Calculated properties

r²SCAN run on Hf2VTa6C6 in Immm finished: crystallographic density D_x = 13.12 g/cm3, mean nearest-neighbour distance = 2.152 Å, unit cell dimension a = 4.366 Å, lattice parameter b = 9.510 Å, unit cell dimension c = 9.545 Å, mean Hf–neighbor distance (4 nearest neighbors) = 2.259 Å
GGA-PBEsol run on MgCo2B2 (100) in I4/mmm, d_slab = 3.4 Å finished: WF = 4.20 eV